Calculated properties

Mg5HgO6 [P2/m] / HSE06@PBE / calculated E$_{g}$^dir: 2.979 eV
orthorhombic HfZrO$_{3}$Te [Pmm2] / PBE0@PBE / calculated E$_{g}$^dir: 2.384 eV
rhombohedral PbSnSeTe [R3m], (0001) biaxial strain, ε = -1.2% / PBE / calculated E$_{g}$^dir: 0.262 eV
tetragonal MgSn$_{3}$O$_{4}$ [P4mm] / PBEsol+SOC / calculated E$_{g}$^dir: 1.718 eV
InAlN2 [P3m1] / PBE0 / calculated E$_{g}$^dir: 2.615 eV; vs observed: Al0.5In0.5N (alloy, wurtzite, P63mc): optical gap 2.56 eV (film, sputtered on sapphire, degenerate n-type 10^20-10^21 cm-3, Burstein-Moss shifted)
orthorhombic AlB$_{3}$N$_{4}$ [Pmm2], under 1 GPa / HSE06@PBE / calculated E$_{g}$^dir: 4.133 eV
InGa2AlO6 [R3], -0.5% biaxial strain in the (0001) plane / PBE0@PBE / calculated E$_{g}$^dir: 4.923 eV
orthorhombic Ga$_{2}$S$_{2}$Se [Imm2], (100) biaxial strain, ε = +1.2% / GW (G₀W₀@PBE) / calculated E$_{g}$^dir: 1.720 eV
TaNbO5 [Pm], +1.6% biaxial strain in the (001) plane, other dimensions held / PBEsol / calculated E$_{g}$^dir: 2.148 eV
monoclinic ordered Mg$_{0.875}$Zn$_{0.125}$O [P2/m], +2.4% shear deformation between [100] and [010] / PBEsol / calculated E$_{g}$^dir: 3.723 eV
monoclinic Ge$_{2}$Sb$_{2}$S$_{5}$ [Cm] / HSE06 / calculated E$_{g}$^dir: 0.831 eV
trigonal Cd$_{6}$S$_{2}$Se$_{3}$Te [P31m], +2.4% uniaxial deformation along [0001], cell otherwise fixed / HSE06@PBE / calculated E$_{g}$^dir: 1.532 eV
HfSiO4 [Cmmm], +1.5% uniaxial strain along [001] / WC / calculated E$_{g}$^dir: 1.819 eV
rhombohedral ordered In$_{0.5}$Al$_{1.5}$O$_{3}$ [R3], using the GaAl$_{3}$O$_{6}$ cell parameters / HSE06 / calculated E$_{g}$^dir: 6.044 eV
monoclinic ordered Si$_{0.5}$Ge$_{0.5}$O$_{2}$ [P2$_{1}$], (001) biaxial strain, ε = +3% / HSE06 / calculated E$_{g}$^dir: 6.155 eV
tetragonal KAg$_{2}$PS$_{4}$ [I$\bar{4}$2m] / r2SCAN+D3(BJ) / calculated E$_{g}$^dir: 1.994 eV
tetragonal Sr$_{2}$TiSnO$_{6}$ [I4/m], +3% uniaxial deformation along [001], cell otherwise fixed / HSE06 / calculated E$_{g}$^dir: 4.132 eV
orthorhombic BaPbTi$_{2}$O$_{6}$ [Pmm2], (010) biaxial strain, ε = -0.8% / HSE06 / calculated E$_{g}$^dir: 3.386 eV
PbZrO3 [P4mm], -1% biaxial strain in the (001) plane / rev-vdW-DF2 / calculated E$_{g}$^dir: 2.728 eV
orthorhombic Mg$_{6}$CdZnSe$_{8}$ [Cmmm], (100) biaxial strain, ε = +1% / WC / calculated E$_{g}$^dir: 0.200 eV
hexagonal HfSiC$_{2}$ [P6$_{3}$mc] / HSE06@PBE / calculated E$_{g}$^dir: 1.908 eV
zinc-blende BeS, -3% axial strain in the [001] direction / GW (G₀W₀@LDA) / calculated E$_{g}$^dir: 7.166 eV
ScSbSe2Te [R3m] / HSE06 / calculated E$_{g}$^dir: 1.482 eV
vacancy-ordered double perovskite K2TiCl6 [Fm-3m] / HSE06 / calculated E$_{g}$^dir: 3.462 eV